boron–yttrium neutral-atom pair in isolation, lowest-energy state found, with respect to the isolated atoms / scalar-relativistic CCSD(T) (remark: not checked against measurements) / pair interaction energy at an interatomic distance of 0.4 Å: 839.4 eV / pair interaction energy at an interatomic distance of 0.45 Å: 608.8 eV / pair interaction energy at an interatomic distance of 0.5 Å: 452.2 eV / pair interaction energy at an interatomic distance of 0.6 Å: 265.6 eV / pair interaction energy at an interatomic distance of 0.7 Å: 164.0 eV / pair interaction energy at an interatomic distance of 0.8 Å: 102.0 eV
an isolated pair of neutral Si and Se atoms, lowest electronic state found, relative to the separate atoms / scalar-relativistic LDA (remark: not checked against measurements) / pair interaction energy at an interatomic distance of 0.5 Å: 960.3 eV / pair interaction energy at an interatomic distance of 0.6 Å: 545.1 eV / pair interaction energy at an interatomic distance of 0.7 Å: 313.0 eV / pair interaction energy at an interatomic distance of 0.8 Å: 189.7 eV / pair interaction energy at an interatomic distance of 0.9 Å: 120.8 eV / pair interaction energy at an interatomic distance of 1 Å: 78.96 eV
an isolated pair of neutral Tc and Pb atoms, lowest electronic state found, relative to the separate atoms / scalar-relativistic Hartree-Fock (remark: not checked against measurements; lacks spin-orbit coupling, which matters here) / pair interaction energy at an interatomic distance of 1.1 Å: 197.7 eV / pair interaction energy at an interatomic distance of 1.2 Å: 133.1 eV / pair interaction energy at an interatomic distance of 1.3 Å: 90.89 eV / pair interaction energy at an interatomic distance of 1.4 Å: 62.84 eV / pair interaction energy at an interatomic distance of 1.5 Å: 43.25 eV / pair interaction energy at an interatomic distance of 1.6 Å: 29.48 eV
an isolated pair of neutral He and Y atoms, lowest electronic state found, relative to the separate atoms / scalar-relativistic ωB97M-V (remark: not checked against measurements) / pair interaction energy at an interatomic distance of 2.2 Å: 0.409 eV / pair interaction energy at an interatomic distance of 2.4 Å: 0.299 eV / pair interaction energy at an interatomic distance of 2.6 Å: 0.222 eV / pair interaction energy at an interatomic distance of 2.8 Å: 0.160 eV / pair interaction energy at an interatomic distance of 3 Å: 0.110 eV / pair interaction energy at an interatomic distance of 3.25 Å: 0.065 eV
krypton–gold neutral-atom pair in isolation, lowest-energy state found, with respect to the isolated atoms / scalar-relativistic LDA (remark: not checked against measurements) / pair interaction energy at an interatomic distance of 0.8 Å: 621.9 eV / pair interaction energy at an interatomic distance of 0.9 Å: 381.4 eV / pair interaction energy at an interatomic distance of 1 Å: 236.4 eV / pair interaction energy at an interatomic distance of 1.1 Å: 148.7 eV / pair interaction energy at an interatomic distance of 1.2 Å: 94.95 eV / pair interaction energy at an interatomic distance of 1.3 Å: 61.20 eV
an isolated pair of neutral Te and Cs atoms, lowest electronic state found, relative to the separate atoms / scalar-relativistic ωB97M-V (remark: not checked against measurements) / pair interaction energy at an interatomic distance of 0.35 Å: 10181.8 eV / pair interaction energy at an interatomic distance of 0.4 Å: 7125.9 eV / pair interaction energy at an interatomic distance of 0.45 Å: 5113.2 eV / pair interaction energy at an interatomic distance of 0.5 Å: 3767.6 eV / pair interaction energy at an interatomic distance of 0.6 Å: 2093.8 eV / pair interaction energy at an interatomic distance of 0.7 Å: 1259.7 eV
oxygen–magnesium neutral-atom pair in isolation, lowest-energy state found, with respect to the isolated atoms / scalar-relativistic MP2 (remark: not checked against measurements; less sure, as one determinant describes the pair poorly) / pair interaction energy at an interatomic distance of 1.4 Å: 0.575 eV / pair interaction energy at an interatomic distance of 1.5 Å: -0.919 eV
scandium–nickel neutral-atom pair in isolation, lowest-energy state found, with respect to the isolated atoms / scalar-relativistic MP2 (remark: not checked against measurements) / pair interaction energy at an interatomic distance of 0.25 Å: 6664.7 eV / pair interaction energy at an interatomic distance of 0.3 Å: 4270.1 eV / pair interaction energy at an interatomic distance of 0.35 Å: 2877.4 eV / pair interaction energy at an interatomic distance of 0.4 Å: 2033.3 eV / pair interaction energy at an interatomic distance of 0.45 Å: 1484.8 eV / pair interaction energy at an interatomic distance of 0.5 Å: 1072.9 eV
an isolated pair of neutral Na and Nb atoms, lowest electronic state found, relative to the separate atoms / scalar-relativistic MP2 (remark: not checked against measurements) / pair interaction energy at an interatomic distance of 0.6 Å: 511.0 eV / pair interaction energy at an interatomic distance of 0.7 Å: 295.8 eV / pair interaction energy at an interatomic distance of 0.8 Å: 183.3 eV / pair interaction energy at an interatomic distance of 0.9 Å: 120.5 eV / pair interaction energy at an interatomic distance of 1 Å: 82.24 eV / pair interaction energy at an interatomic distance of 1.1 Å: 56.91 eV
an isolated pair of neutral B and Br atoms, lowest electronic state found, relative to the separate atoms / scalar-relativistic ωB97M-V (remark: not checked against measurements) / pair interaction energy at an interatomic distance of 0.125 Å: 8360.9 eV / pair interaction energy at an interatomic distance of 0.15 Å: 6032.2 eV / pair interaction energy at an interatomic distance of 0.2 Å: 3448.9 eV / pair interaction energy at an interatomic distance of 0.25 Å: 2185.0 eV / pair interaction energy at an interatomic distance of 0.3 Å: 1496.0 eV / pair interaction energy at an interatomic distance of 0.35 Å: 1062.3 eV
an isolated pair of neutral Be and Sb atoms, lowest electronic state found, relative to the separate atoms / scalar-relativistic CCSD(T) (remark: not checked against measurements) / pair interaction energy at an interatomic distance of 0.125 Å: 9321.3 eV / pair interaction energy at an interatomic distance of 0.15 Å: 6804.7 eV / pair interaction energy at an interatomic distance of 0.2 Å: 4034.9 eV / pair interaction energy at an interatomic distance of 0.25 Å: 2555.9 eV / pair interaction energy at an interatomic distance of 0.3 Å: 1686.9 eV / pair interaction energy at an interatomic distance of 0.35 Å: 1161.1 eV
zirconium–antimony neutral-atom pair in isolation, lowest-energy state found, with respect to the isolated atoms / scalar-relativistic PBE0 (remark: not checked against measurements) / pair interaction energy at an interatomic distance of 2.4 Å: -2.476 eV
boron–lanthanum neutral-atom pair in isolation, lowest-energy state found, with respect to the isolated atoms / scalar-relativistic ωB97M-V (remark: not checked against measurements) / pair interaction energy at an interatomic distance of 1.6 Å: 0.968 eV / pair interaction energy at an interatomic distance of 1.8 Å: -1.478 eV / pair interaction energy at an interatomic distance of 2 Å: -2.286 eV
selenium–bismuth neutral-atom pair in isolation, lowest-energy state found, with respect to the isolated atoms / scalar-relativistic CCSD(T) (remark: not checked against measurements; lacks spin-orbit coupling, which matters here) / pair interaction energy at an interatomic distance of 1.8 Å: 5.899 eV / pair interaction energy at an interatomic distance of 2 Å: 0.193 eV / pair interaction energy at an interatomic distance of 2.2 Å: -2.057 eV
an isolated pair of neutral V and Se atoms, lowest electronic state found, relative to the separate atoms / scalar-relativistic PBE0 (remark: not checked against measurements) / pair interaction energy at an interatomic distance of 1.2 Å: 44.44 eV / pair interaction energy at an interatomic distance of 1.3 Å: 28.16 eV / pair interaction energy at an interatomic distance of 1.4 Å: 16.81 eV / pair interaction energy at an interatomic distance of 1.5 Å: 9.241 eV / pair interaction energy at an interatomic distance of 1.6 Å: 4.174 eV / pair interaction energy at an interatomic distance of 1.8 Å: -1.314 eV
sodium–aluminum neutral-atom pair in isolation, lowest-energy state found, with respect to the isolated atoms / scalar-relativistic Hartree-Fock (remark: not checked against measurements) / pair interaction energy at an interatomic distance of 0.1 Å: 10706.8 eV / pair interaction energy at an interatomic distance of 0.125 Å: 7525.3 eV / pair interaction energy at an interatomic distance of 0.15 Å: 5567.8 eV / pair interaction energy at an interatomic distance of 0.2 Å: 3331.4 eV / pair interaction energy at an interatomic distance of 0.25 Å: 2116.4 eV / pair interaction energy at an interatomic distance of 0.3 Å: 1401.8 eV